| Compound | Space group | Case | Theory | Remark | Result |
|---|---|---|---|---|---|
| rhombohedral KNaBa₂Br₆ (potassium sodium barium bromide) | No. 146 | -0.75% biaxial strain in the (0001) plane | r²SCAN+SOC | - | strain energy per atom 0.296 meV/atom; mean in-plane normal stress in the tension-positive convention -0.159 GPa |
| AgGaSe2O8 | C2/m | -2% biaxial strain in the (001) plane | r²SCAN | - | strain energy per atom 4.919 meV/atom; mean in-plane normal stress in the tension-positive convention -3.024 GPa |
| tetragonal GaAl₄N₅ (gallium aluminum nitride) | No. 87 | +1.5% uniaxial strain along [001] | PET-OMAD-S (machine-learned potential) | - | strain energy per atom 1.860 meV/atom; uniaxial stress (tension positive) 4.482 GPa |
| tetragonal LiO (lithium oxide) | No. 136 | +1.6% uniaxial strain along [100] | GGA-PBEsol | - | strain energy per atom -0.019 meV/atom; uniaxial stress (tension positive) -0.050 GPa |
| tetragonal BaAu₂O₄ (barium gold oxide) | No. 88 | +2.4% uniaxial strain along [001], other dimensions held | WC | - | strain energy per atom 6.479 meV/atom; uniaxial stress (tension positive) 5.607 GPa |
| rhombohedral InGaS₂ (indium gallium sulfide) | No. 160 | -3% biaxial strain in the (0001) plane | LDA | - | strain energy per atom 16.87 meV/atom; mean in-plane normal stress in the tension-positive convention -4.068 GPa |
| 2H-AlCuO₂ | - | -3.6% biaxial strain in the (11-20) plane | WC | - | strain energy per atom 42.78 meV/atom; mean in-plane normal stress in the tension-positive convention -20.07 GPa |
| orthorhombic Pd₂CaAsP₃ | No. 44 | -1.2% biaxial strain in the (001) plane | BEEF-vdW | - | strain energy per atom 3.347 meV/atom; mean in-plane normal stress in the tension-positive convention -2.171 GPa |
| rock-salt InN | Fm-3m | +6.75% shear strain between [110] and [001] | r²SCAN | - | strain energy per atom 24.21 meV/atom; shear stress 9.101 GPa |
| rocksalt YN | - | +2.4% shear strain between [001] and [110] | GGA-PBEsol | - | strain energy per atom 3.269 meV/atom; shear stress 3.060 GPa |
| orthorhombic GeSi₅ | No. 44 | -1.5% uniaxial strain along [010] | r²SCAN | - | strain energy per atom 2.524 meV/atom; uniaxial stress (tension positive) -2.613 GPa |
| orthorhombic AlBAsSb | No. 25 | +0.5% biaxial strain in the (001) plane | PET-MAD-S 1.6 (machine-learned potential) | - | strain energy per atom 0.401 meV/atom; mean in-plane normal stress in the tension-positive convention 0.620 GPa |
| orthorhombic TiO₂ (titanium oxide) | No. 33 | +2% uniaxial strain along [010], other dimensions held | GFN1-xTB (tight binding) | - | strain energy per atom 2.173 meV/atom; uniaxial stress (tension positive) 1.630 GPa |
| tetragonal Zn₂GeSiN₄ | No. 121 | -1% uniaxial strain along [001] | GGA-PBEsol | - | strain energy per atom 0.739 meV/atom; uniaxial stress (tension positive) -1.931 GPa |
| monoclinic Ga₄PSb₃ | No. 8 | -2.4% biaxial strain in the (001) plane | CHGNet 0.3.0 (machine-learned potential) | - | strain energy per atom 3.983 meV/atom; mean in-plane normal stress in the tension-positive convention -0.986 GPa |
| tetragonal intermetallic Ta₃Pd₂ | No. 139 | +2% biaxial strain in the (001) plane, other dimensions held | EAM (force field) | - | strain energy per atom 15.19 meV/atom; mean in-plane normal stress in the tension-positive convention 6.728 GPa |
| Cu2ZnSiS4 | Pc | +1.5% biaxial strain in the (001) plane | PET-MAD-S 1.6+D3(BJ) (machine-learned potential) | - | strain energy per atom 3.697 meV/atom; mean in-plane normal stress in the tension-positive convention 2.202 GPa |
| chalcopyrite AlAgTe₂ | - | +1.6% biaxial strain in the (110) plane, other dimensions held | GGA-PBEsol | - | strain energy per atom 5.219 meV/atom; mean in-plane normal stress in the tension-positive convention 1.689 GPa |
| Mg2PN3 | Cmc21 | +2% biaxial strain in the (100) plane | r²SCAN+D4 | - | strain energy per atom 8.007 meV/atom; mean in-plane normal stress in the tension-positive convention 5.951 GPa |
| monoclinic Al₂Ga₂Sr₂TeS₇ | No. 8 | +2.4% uniaxial strain along [100] | PET-OMAD-S (machine-learned potential) | - | strain energy per atom 1.938 meV/atom; uniaxial stress (tension positive) 1.060 GPa |
| orthorhombic MgPb₂SSe₂ | No. 44 | +0.75% uniaxial strain along [100] | GGA-PBEsol | - | strain energy per atom 0.310 meV/atom; uniaxial stress (tension positive) 0.532 GPa |
| 4H-SiC | - | +4.5% shear strain between [0001] and [1-100] | GGA-PBEsol | - | strain energy per atom 10.22 meV/atom; shear stress 6.967 GPa |
| Au3Ag2 | C2/m | +1.2% biaxial strain in the (001) plane | EAM (force field) | - | strain energy per atom 1.683 meV/atom; mean in-plane normal stress in the tension-positive convention 1.279 GPa |
| InGa4P5 | R3m | -2% uniaxial strain along [0001] | GFN1-xTB (tight binding) | - | strain energy per atom 3.543 meV/atom; uniaxial stress (tension positive) -2.469 GPa |
| orthorhombic Be₄SO₃ | No. 38 | +1% biaxial strain in the (001) plane | SevenNet-0 (machine-learned potential) | - | strain energy per atom 1.892 meV/atom; mean in-plane normal stress in the tension-positive convention 3.397 GPa |
| rhombohedral NbKO₃ | - | +1.5% uniaxial strain along [11-20] | GGA-PBEsol | - | strain energy per atom 0.988 meV/atom; uniaxial stress (tension positive) 2.087 GPa |
| monoclinic MgAu₂F₈ (magnesium gold fluoride) | No. 12 | -4.5% biaxial strain in the (001) plane | SevenNet-l3i5+D3(BJ) (machine-learned potential) | - | strain energy per atom 26.41 meV/atom; mean in-plane normal stress in the tension-positive convention -7.449 GPa |
| trigonal CdPb₅S₅Se | No. 156 | +2% uniaxial strain along [0001] | r²SCAN | - | strain energy per atom 1.768 meV/atom; uniaxial stress (tension positive) 1.072 GPa |
| monoclinic Sn₅GeSi₄C₂ | No. 8 | -1% biaxial strain in the (001) plane | GGA-PBEsol | - | strain energy per atom 2.405 meV/atom; mean in-plane normal stress in the tension-positive convention -1.822 GPa |
| MnGaGe | P4/nmm | -2.4% uniaxial strain along [100], other dimensions held | AM05 | doubtful | strain energy per atom 5.249 meV/atom |
| cubic perovskite ZrBaO₃ | - | -2% uniaxial strain along [001] | r²SCAN | - | strain energy per atom 5.638 meV/atom; uniaxial stress (tension positive) -6.245 GPa |
| monoclinic In₅P₃AsSb | No. 8 | +0.75% biaxial strain in the (001) plane | GGA-PBEsol | - | strain energy per atom 0.895 meV/atom; mean in-plane normal stress in the tension-positive convention 0.690 GPa |